Relaxed structures from a DFT study of B on Si's site at the Si core of the Frank partial of vacancy type in SiC (P63mc)

They can include metastable forms and reference structures, such as a clean host or a free molecule. Learned potentials proposed many of the starting structures, and made any amorphous part.

The defect in the dipole's cell (BC360Si359, charge -1), relaxed in r2SCAN:
720
Lattice="15.9459 -19.0004 0.0069 16.0182 19.0004 0.1043 0 0 12.3107" pbc="T T T"
C 14.196 -6.487 0.044
Si 24.798 -8.037 0.066
C 19.48 -6.545 0.06
Si 15.982 -5.927 0.057
Si 21.236 -5.861 0.064
C 16.03 -4.058 0.085
C 21.25 -3.999 0.078
C 10.709 -3.709 0.059
Si 17.794 -3.434 0.084
Si 12.549 -3.336 0.088
C 17.868 -1.562 0.104
Si 16.13 -0.933 0.123
Si 21.35 -0.877 0.132
C 16.114 0.932 0.139
Si 19.511 1.557 0.137
C 8.987 2.864 0.113
C 14.29 3.411 0.139
C 19.478 3.425 0.109
Si 10.733 3.746 0.141
Si 21.249 3.964 0.1
Si 16.031 4.057 0.121
C 10.688 5.605 0.107
Si 7.117 5.747 0.063
C 21.274 5.831 0.096
C 16.009 5.93 0.103
Si 12.458 6.375 0.106
Si 17.771 6.569 0.094
C 7.127 7.654 0.063
C 12.468 8.254 0.09
Si 10.66 8.684 0.083
Si 15.992 9.077 0.084
C 10.663 10.564 0.069
C 12.691 -1.51 0.162
Si 10.98 -0.87 0.218
Si 14.384 1.551 0.172
C 11.042 0.918 0.275
C 21.273 0.971 0.265
Si 9.222 1.023 0.387
Si 6.354 0.23 1.224
C 7.998 -3.321 1.406
Si 4.456 -2.308 1.426
C 4.492 -0.358 1.354
Si 0.783 0.323 1.45
C 16.781 -16.754 1.487
C 18.618 -14.2 1.525
C 13.228 -14.041 1.518
Si 15.027 -13.49 1.524
Si 20.406 -13.518 1.548
C 15.041 -11.57 1.546
C 9.716 -11.123 1.527
Si 13.283 -10.824 1.541
C 7.943 -8.395 1.506
Si 11.513 -8.15 1.541
C 6.165 -5.679 1.48
Si 7.97 -5.228 1.464
C 2.628 -2.904 1.458
C 6.348 2.285 1.479
Si 2.662 2.877 1.478
C 20.402 -11.587 1.573
Si 18.608 -10.995 1.561
C 18.598 -9.095 1.577
C 13.266 -8.931 1.555
C 23.924 -8.747 1.602
Si 16.83 -8.455 1.573
Si 22.119 -8.302 1.593
C 16.844 -6.566 1.593
C 22.117 -6.435 1.602
C 11.519 -6.267 1.555
Si 18.61 -5.934 1.601
Si 13.339 -5.832 1.584
Si 23.864 -5.702 1.605
C 18.643 -4.063 1.62
C 13.397 -3.982 1.623
C 23.838 -3.883 1.609
Si 15.183 -3.416 1.628
Si 20.395 -3.403 1.619
Si 9.817 -3.012 1.602
Si 25.486 -2.956 1.607
C 29.104 -2.931 1.598
C 20.475 -1.549 1.633
Si 24.179 -1.092 1.609
Si 18.72 -0.934 1.645
C 30.886 -0.306 1.58
C 25.04 0.547 1.588
Si 27.098 0.564 1.595
C 27.343 2.523 1.607
Si 29.175 3.021 1.606
C 22.037 3.203 1.639
Si 8.037 3.307 1.627
Si 23.836 3.698 1.619
Si 18.636 4.058 1.65
C 8.029 5.218 1.614
C 23.902 5.576 1.618
C 13.371 5.841 1.649
C 18.637 5.932 1.636
Si 25.729 5.968 1.623
Si 9.777 6.098 1.639
Si 15.126 6.536 1.641
Si 20.416 6.496 1.629
C 9.797 7.982 1.624
Si 7.982 8.376 1.604
C 15.123 8.423 1.626
C 20.417 8.382 1.618
Si 23.989 8.71 1.618
Si 13.329 8.942 1.626
Si 18.657 9.072 1.619
C 13.319 10.842 1.611
C 18.642 10.972 1.607
Si 11.509 11.302 1.607
Si 22.202 11.408 1.604
Si 16.858 11.631 1.607
C 11.494 13.216 1.601
C 16.842 13.554 1.594
Si 13.214 14.091 1.598
Si 18.639 14.171 1.585
Si 14.965 16.755 1.581
C 15.276 -1.552 1.665
Si 13.55 -0.914 1.698
C 13.564 0.928 1.726
C 18.655 0.928 1.662
Si 16.936 1.562 1.677
B 21.66 1.652 1.656
C 11.677 3.321 1.691
C 16.888 3.44 1.662
Si 13.409 3.99 1.676
C 9.95 -1.18 1.788
Si 11.827 1.507 1.788
C 8.764 -0.07 2.037
C 7.283 -0.562 2.607
Si 7.18 -2.513 2.901
Si 3.564 0.304 2.928
C 14.037 -16.691 3.033
Si 15.869 -16.099 3.031
Si 8.846 -7.856 3.044
C 8.832 -5.954 3.021
Si 5.313 -4.951 3.012
C 5.346 -3.005 2.974
C 1.718 -0.326 2.973
C 3.586 2.237 3.007
Si 5.403 2.908 3.028
C 15.913 -14.172 3.057
Si 17.712 -13.556 3.067
Si 12.376 -13.301 3.06
C 17.718 -11.636 3.094
C 12.381 -11.385 3.076
Si 15.942 -10.968 3.089
Si 21.265 -10.883 3.12
Si 10.631 -10.58 3.065
C 15.936 -9.072 3.106
C 21.252 -8.995 3.126
C 10.599 -8.684 3.071
Si 14.179 -8.365 3.099
Si 19.473 -8.431 3.121
Si 24.798 -8.037 3.143
C 14.196 -6.487 3.121
C 19.48 -6.545 3.138
C 24.798 -6.168 3.143
Si 15.982 -5.927 3.135
Si 21.236 -5.861 3.143
Si 10.661 -5.574 3.092
Si 26.517 -5.26 3.145
C 10.709 -3.709 3.137
C 26.486 -3.334 3.142
Si 28.146 -2.328 3.135
Si 21.353 -0.872 3.135
C 28.026 -0.265 3.121
Si 29.945 0.357 3.116
C 21.281 0.973 3.052
C 5.383 4.872 3.079
Si 7.117 5.747 3.141
C 7.127 7.654 3.14
C 10.662 10.564 3.146
C 21.304 10.839 3.145
C 15.974 10.981 3.149
Si 14.174 11.554 3.148
Si 19.539 11.581 3.143
C 14.147 13.495 3.137
C 19.529 13.503 3.126
Si 15.927 14.188 3.131
C 15.902 16.116 3.118
Si 17.726 16.749 3.1
C 16.03 -4.058 3.163
C 21.25 -3.999 3.153
Si 17.795 -3.434 3.163
Si 12.549 -3.336 3.167
Si 22.985 -3.307 3.152
C 17.868 -1.563 3.186
C 12.691 -1.51 3.242
C 23.141 -1.418 3.156
Si 16.131 -0.933 3.204
C 16.114 0.931 3.225
Si 19.518 1.555 3.183
C 8.988 2.864 3.191
C 24.691 3.09 3.171
Si 26.532 3.32 3.157
C 14.29 3.411 3.219
C 19.48 3.425 3.189
Si 10.733 3.746 3.22
Si 21.253 3.958 3.18
Si 16.031 4.057 3.202
C 26.597 5.242 3.162
C 10.688 5.605 3.185
C 21.276 5.828 3.161
C 16.009 5.931 3.183
Si 23.073 6.304 3.158
Si 12.458 6.375 3.185
Si 17.771 6.569 3.175
C 23.076 8.188 3.155
C 12.468 8.254 3.168
C 17.768 8.462 3.161
Si 10.66 8.684 3.161
Si 21.323 8.945 3.155
Si 15.992 9.077 3.162
Si 10.98 -0.87 3.297
Si 24.457 1.272 3.315
Si 14.384 1.551 3.256
C 11.042 0.918 3.354
Si 9.222 1.023 3.466
Si 6.353 0.23 4.301
C 4.492 -0.358 4.431
Si 7.97 -5.228 4.542
C 7.998 -3.32 4.484
C 2.628 -2.903 4.535
Si 4.456 -2.307 4.503
Si 0.786 0.324 4.523
C 16.783 -16.752 4.563
C 18.618 -14.199 4.602
C 13.237 -14.033 4.595
Si 15.032 -13.486 4.601
Si 20.406 -13.517 4.626
C 15.044 -11.567 4.623
C 9.733 -11.098 4.606
Si 18.608 -10.994 4.639
Si 13.286 -10.821 4.618
C 13.267 -8.928 4.631
C 7.944 -8.392 4.583
Si 11.513 -8.15 4.616
C 11.519 -6.266 4.631
C 6.165 -5.678 4.558
Si 22.227 1.504 4.637
C 6.348 2.285 4.557
Si 2.663 2.878 4.555
C 20.402 -11.587 4.65
C 18.599 -9.094 4.655
C 23.924 -8.746 4.68
Si 16.831 -8.453 4.65
Si 22.118 -8.302 4.671
C 16.846 -6.564 4.671
C 22.117 -6.435 4.681
Si 18.613 -5.929 4.678
Si 13.34 -5.832 4.661
Si 23.865 -5.705 4.682
C 18.65 -4.056 4.696
C 13.398 -3.982 4.701
C 23.842 -3.89 4.685
Si 15.184 -3.416 4.707
Si 20.402 -3.386 4.689
Si 9.817 -3.013 4.679
Si 25.49 -2.965 4.683
C 29.109 -2.931 4.672
C 15.277 -1.552 4.745
C 20.5 -1.52 4.692
Si 24.227 -1.083 4.695
Si 18.74 -0.932 4.719
C 30.892 -0.305 4.65
C 25.33 0.441 4.725
Si 27.208 0.527 4.694
C 18.701 0.93 4.731
C 27.376 2.525 4.686
Si 29.189 3.029 4.685
Si 8.037 3.307 4.705
C 16.894 3.439 4.741
C 22.105 3.359 4.712
Si 23.888 3.802 4.712
Si 18.643 4.052 4.731
C 8.029 5.218 4.692
C 23.937 5.651 4.702
C 13.371 5.841 4.727
C 18.641 5.929 4.714
Si 25.757 6.002 4.705
Si 9.777 6.098 4.717
Si 15.126 6.536 4.72
Si 20.421 6.49 4.706
C 9.797 7.982 4.702
Si 7.982 8.377 4.682
C 15.123 8.423 4.704
C 20.42 8.38 4.695
Si 23.994 8.714 4.695
Si 13.329 8.943 4.704
Si 18.658 9.071 4.696
C 13.318 10.843 4.689
C 18.643 10.972 4.685
Si 11.509 11.304 4.684
Si 22.202 11.409 4.682
Si 16.859 11.631 4.685
C 11.494 13.218 4.677
C 16.841 13.554 4.672
Si 13.215 14.092 4.674
Si 18.638 14.172 4.662
Si 14.969 16.756 4.656
Si 13.551 -0.915 4.778
C 13.566 0.927 4.808
Si 16.964 1.564 4.751
C 11.678 3.321 4.77
Si 13.41 3.99 4.755
C 9.95 -1.18 4.866
Si 11.828 1.506 4.868
C 8.764 -0.07 5.115
C 7.282 -0.562 5.684
Si 7.18 -2.513 5.978
Si 3.564 0.305 6.005
C 14.051 -16.689 6.113
Si 15.875 -16.096 6.11
C 15.917 -14.169 6.135
Si 17.714 -13.554 6.145
Si 12.388 -13.291 6.139
Si 10.639 -10.568 6.146
Si 8.847 -7.853 6.122
C 8.832 -5.952 6.098
Si 5.312 -4.951 6.09
C 5.345 -3.005 6.051
C 1.718 -0.324 6.05
C 3.586 2.238 6.085
Si 5.403 2.908 6.106
C 17.719 -11.634 6.172
C 12.39 -11.377 6.155
Si 15.944 -10.966 6.167
Si 21.265 -10.882 6.198
C 15.937 -9.07 6.184
C 21.252 -8.994 6.204
C 10.601 -8.676 6.151
Si 14.179 -8.364 6.177
Si 19.474 -8.43 6.199
Si 24.798 -8.036 6.221
C 14.197 -6.486 6.198
C 19.481 -6.542 6.215
C 24.8 -6.167 6.221
Si 15.984 -5.926 6.212
Si 21.235 -5.855 6.219
Si 10.661 -5.573 6.17
Si 26.52 -5.256 6.223
C 16.034 -4.056 6.24
C 21.251 -3.99 6.229
C 10.709 -3.709 6.215
Si 17.8 -3.431 6.24
Si 12.55 -3.336 6.244
Si 22.994 -3.309 6.227
C 26.494 -3.328 6.222
Si 28.166 -2.326 6.215
C 23.162 -1.425 6.229
Si 21.367 -0.894 6.239
C 28.108 -0.271 6.211
Si 29.974 0.354 6.203
C 21.294 0.924 6.235
C 24.73 3.107 6.231
Si 26.555 3.329 6.229
C 5.383 4.872 6.157
C 26.614 5.259 6.238
Si 7.117 5.748 6.218
C 21.282 5.837 6.245
Si 23.078 6.325 6.238
C 7.127 7.655 6.218
C 23.077 8.202 6.235
C 12.468 8.254 6.246
C 17.769 8.461 6.238
Si 10.66 8.684 6.239
Si 21.323 8.948 6.232
Si 15.993 9.077 6.24
C 10.663 10.565 6.224
C 21.303 10.842 6.222
C 15.974 10.981 6.226
Si 14.174 11.554 6.225
Si 19.539 11.583 6.22
C 14.147 13.495 6.215
C 19.528 13.505 6.204
Si 15.928 14.188 6.209
C 15.904 16.117 6.195
Si 17.726 16.75 6.177
C 17.881 -1.559 6.261
C 12.691 -1.511 6.319
Si 16.141 -0.933 6.28
C 16.134 0.931 6.299
Si 24.492 1.258 6.255
Si 19.565 1.544 6.267
Si 14.396 1.55 6.332
C 8.987 2.864 6.269
C 14.294 3.41 6.296
C 19.499 3.418 6.263
Si 10.733 3.746 6.298
Si 21.266 3.963 6.257
Si 16.035 4.055 6.28
C 10.688 5.605 6.263
C 16.011 5.93 6.26
Si 12.458 6.376 6.262
Si 17.774 6.567 6.252
Si 10.98 -0.871 6.375
C 11.042 0.918 6.432
Si 9.222 1.023 6.544
Si 6.353 0.23 7.379
C 4.491 -0.358 7.509
C 16.787 -16.751 7.642
C 6.164 -5.677 7.636
Si 7.97 -5.228 7.62
C 7.998 -3.32 7.562
C 2.627 -2.902 7.613
Si 4.456 -2.307 7.581
Si 0.792 0.324 7.606
C 6.348 2.285 7.635
Si 2.664 2.879 7.634
C 18.619 -14.199 7.68
C 13.242 -14.03 7.674
Si 15.036 -13.484 7.679
Si 20.406 -13.516 7.704
C 15.046 -11.565 7.702
C 20.402 -11.587 7.728
C 9.735 -11.094 7.682
Si 18.608 -10.993 7.717
Si 13.289 -10.818 7.697
C 18.599 -9.093 7.732
C 13.267 -8.926 7.711
Si 16.831 -8.453 7.729
C 7.945 -8.388 7.662
Si 22.118 -8.299 7.748
Si 11.514 -8.146 7.696
C 16.845 -6.564 7.749
C 11.52 -6.264 7.71
Si 13.341 -5.831 7.74
C 30.909 -0.305 7.737
C 25.355 0.446 7.732
Si 27.228 0.529 7.745
C 16.841 13.555 7.75
Si 18.638 14.172 7.74
Si 14.974 16.757 7.737
C 23.924 -8.745 7.758
C 22.116 -6.431 7.758
Si 18.612 -5.93 7.756
Si 23.866 -5.704 7.76
C 18.65 -4.057 7.775
C 13.4 -3.982 7.779
C 23.846 -3.889 7.764
Si 15.186 -3.415 7.783
Si 20.403 -3.39 7.774
Si 9.817 -3.013 7.757
Si 25.493 -2.96 7.762
C 29.115 -2.935 7.754
C 15.281 -1.552 7.82
C 20.504 -1.531 7.789
Si 24.237 -1.071 7.759
Si 18.748 -0.93 7.8
C 18.717 0.933 7.818
Si 22.266 1.477 7.815
Si 16.978 1.563 7.832
C 27.387 2.53 7.762
Si 29.196 3.032 7.761
Si 8.037 3.308 7.782
C 11.679 3.321 7.847
C 22.115 3.343 7.793
C 16.9 3.439 7.817
Si 23.897 3.797 7.768
Si 13.411 3.989 7.831
Si 18.651 4.048 7.803
C 8.028 5.218 7.769
C 23.941 5.65 7.772
C 13.371 5.841 7.804
C 18.643 5.928 7.79
Si 25.761 6.006 7.777
Si 9.776 6.099 7.794
Si 15.127 6.536 7.796
Si 20.421 6.496 7.782
C 9.797 7.983 7.78
Si 7.982 8.377 7.759
C 15.123 8.423 7.781
C 20.419 8.384 7.773
Si 23.996 8.721 7.773
Si 13.329 8.943 7.781
Si 18.658 9.072 7.774
C 13.319 10.843 7.767
C 18.642 10.973 7.762
Si 11.51 11.304 7.762
Si 22.202 11.41 7.76
Si 16.858 11.632 7.762
C 11.495 13.219 7.755
Si 13.217 14.092 7.754
C 9.949 -1.181 7.943
Si 13.554 -0.915 7.853
C 13.571 0.927 7.882
Si 11.831 1.506 7.943
C 8.763 -0.071 8.192
C 7.282 -0.562 8.762
C 5.345 -3.005 9.129
Si 7.18 -2.513 9.056
C 1.719 -0.325 9.133
Si 3.564 0.305 9.085
C 14.049 -16.689 9.192
Si 15.875 -16.097 9.189
C 15.917 -14.17 9.214
Si 17.714 -13.554 9.224
Si 12.387 -13.293 9.215
C 17.719 -11.634 9.25
C 12.388 -11.378 9.232
Si 15.944 -10.966 9.246
Si 10.639 -10.569 9.224
C 10.601 -8.676 9.23
Si 8.847 -7.853 9.201
C 8.832 -5.952 9.177
Si 10.661 -5.573 9.249
Si 5.312 -4.951 9.168
Si 24.504 1.257 9.187
C 3.586 2.238 9.164
Si 5.403 2.908 9.184
C 5.383 4.872 9.235
Si 21.265 -10.882 9.275
C 15.937 -9.07 9.262
C 21.252 -8.994 9.282
Si 14.179 -8.364 9.256
Si 19.474 -8.43 9.277
Si 24.798 -8.036 9.299
C 14.197 -6.486 9.277
C 19.481 -6.542 9.293
C 24.8 -6.167 9.3
Si 15.984 -5.926 9.29
Si 21.235 -5.856 9.299
Si 26.52 -5.257 9.301
C 16.033 -4.056 9.318
C 21.252 -3.991 9.313
C 10.709 -3.709 9.292
Si 17.799 -3.431 9.317
Si 12.55 -3.336 9.321
Si 22.994 -3.31 9.302
C 26.494 -3.329 9.301
Si 28.164 -2.326 9.293
C 17.88 -1.559 9.339
C 23.163 -1.424 9.302
Si 21.369 -0.896 9.34
C 28.1 -0.27 9.284
Si 29.971 0.354 9.281
C 8.987 2.864 9.346
C 24.72 3.101 9.303
Si 26.552 3.326 9.303
C 19.498 3.419 9.343
Si 21.264 3.967 9.327
C 26.611 5.255 9.313
C 10.688 5.605 9.34
Si 7.117 5.748 9.296
C 21.281 5.839 9.32
C 16.011 5.93 9.336
Si 23.078 6.325 9.309
Si 12.458 6.376 9.339
Si 17.774 6.568 9.327
C 7.127 7.655 9.296
C 23.077 8.202 9.311
C 12.468 8.254 9.323
C 17.769 8.461 9.315
Si 10.66 8.684 9.316
Si 21.323 8.948 9.31
Si 15.993 9.077 9.317
C 10.663 10.565 9.301
C 21.303 10.842 9.3
C 15.974 10.981 9.304
Si 14.174 11.554 9.304
Si 19.539 11.583 9.298
C 14.147 13.495 9.294
C 19.528 13.505 9.282
Si 15.928 14.188 9.288
C 15.904 16.117 9.277
Si 17.726 16.75 9.258
C 12.691 -1.511 9.395
Si 16.14 -0.933 9.357
C 16.132 0.931 9.375
C 21.302 0.926 9.395
Si 19.566 1.547 9.363
Si 14.395 1.55 9.407
C 14.294 3.41 9.372
Si 10.733 3.746 9.374
Si 16.034 4.055 9.354
Si 10.98 -0.871 9.451
C 11.042 0.918 9.507
Si 9.222 1.023 9.62
Si 6.353 0.23 10.457
C 7.998 -3.32 10.639
C 4.492 -0.358 10.588
C 16.783 -16.753 10.722
C 7.944 -8.393 10.741
C 6.165 -5.678 10.713
Si 7.97 -5.228 10.698
C 2.628 -2.903 10.692
Si 4.456 -2.308 10.659
Si 0.785 0.324 10.687
C 6.348 2.285 10.713
Si 2.663 2.878 10.712
C 18.618 -14.2 10.759
C 13.235 -14.035 10.752
Si 15.031 -13.487 10.757
Si 20.406 -13.517 10.782
C 15.043 -11.568 10.78
C 20.402 -11.587 10.806
C 9.732 -11.1 10.758
Si 18.608 -10.994 10.795
Si 13.285 -10.822 10.776
C 18.599 -9.094 10.81
C 13.266 -8.929 10.789
C 23.924 -8.746 10.835
Si 16.831 -8.453 10.807
Si 22.118 -8.302 10.825
Si 11.513 -8.15 10.776
C 16.845 -6.564 10.827
C 22.117 -6.436 10.835
C 11.519 -6.267 10.789
Si 18.612 -5.93 10.834
Si 13.339 -5.832 10.818
Si 23.865 -5.706 10.838
C 23.841 -3.891 10.843
Si 9.817 -3.013 10.834
Si 25.491 -2.969 10.842
C 29.108 -2.931 10.835
Si 24.225 -1.092 10.829
C 30.891 -0.305 10.821
C 25.302 0.445 10.756
Si 27.196 0.526 10.803
C 27.371 2.522 10.838
Si 29.186 3.027 10.837
Si 23.883 3.8 10.833
C 8.029 5.218 10.847
C 23.935 5.648 10.844
Si 7.982 8.377 10.837
C 13.318 10.842 10.844
C 18.642 10.972 10.84
Si 11.509 11.303 10.84
Si 22.202 11.409 10.838
Si 16.859 11.631 10.84
C 11.494 13.218 10.834
C 16.841 13.554 10.828
Si 13.215 14.092 10.833
Si 18.638 14.171 10.818
Si 14.968 16.756 10.818
C 18.649 -4.056 10.854
C 13.398 -3.982 10.856
Si 15.184 -3.416 10.86
Si 20.402 -3.387 10.858
C 15.277 -1.552 10.895
C 20.499 -1.521 10.884
Si 13.551 -0.915 10.929
Si 18.738 -0.932 10.88
C 18.7 0.93 10.9
Si 16.962 1.564 10.911
Si 8.037 3.307 10.86
C 11.678 3.321 10.924
C 16.893 3.439 10.893
C 22.098 3.364 10.875
Si 13.41 3.99 10.908
Si 18.642 4.053 10.877
C 13.371 5.841 10.881
C 18.64 5.93 10.867
Si 25.755 6 10.85
Si 9.777 6.098 10.872
Si 15.126 6.536 10.873
Si 20.42 6.492 10.859
C 9.797 7.982 10.857
C 15.123 8.423 10.859
C 20.42 8.38 10.851
Si 23.993 8.714 10.852
Si 13.329 8.943 10.859
Si 18.658 9.071 10.851
C 9.95 -1.18 11.021
C 13.565 0.927 10.956
Si 11.827 1.506 11.019
Si 22.19 1.517 11.008
C 8.764 -0.071 11.27
C 7.283 -0.563 11.839
Si 7.18 -2.513 12.134
Si 5.313 -4.951 12.245
C 5.346 -3.005 12.207
C 1.718 -0.326 12.21
Si 3.564 0.304 12.162
Si 24.444 1.276 12.18
C 3.586 2.237 12.241
C 14.035 -16.692 12.271
Si 15.869 -16.099 12.267
C 15.913 -14.173 12.292
Si 17.711 -13.556 12.301
Si 12.375 -13.302 12.294
C 17.717 -11.636 12.327
C 12.381 -11.386 12.311
Si 15.942 -10.968 12.323
Si 10.63 -10.58 12.304
C 15.936 -9.072 12.339
C 10.599 -8.684 12.31
Si 14.178 -8.365 12.334
Si 8.846 -7.856 12.279
C 8.832 -5.954 12.255
Si 10.661 -5.574 12.327
Si 5.403 2.908 12.261
C 5.383 4.872 12.313
Si 17.726 16.749 12.335
Si 21.265 -10.883 12.353
C 21.252 -8.995 12.359
Si 19.474 -8.432 12.354
C 24.798 -6.168 12.378
Si 26.517 -5.261 12.38
Si 22.985 -3.308 12.378
C 26.486 -3.335 12.381
Si 28.145 -2.328 12.373
C 23.14 -1.417 12.377
C 28.019 -0.266 12.372
Si 29.943 0.357 12.365
C 24.687 3.088 12.365
Si 26.529 3.319 12.376
C 26.595 5.241 12.39
Si 23.073 6.304 12.392
C 23.076 8.187 12.391
C 17.768 8.462 12.393
Si 21.323 8.944 12.388
C 21.304 10.839 12.378
C 15.974 10.981 12.382
Si 14.174 11.554 12.381
Si 19.539 11.581 12.376
C 14.147 13.495 12.372
C 19.529 13.503 12.36
Si 15.928 14.187 12.366
C 15.902 16.116 12.354
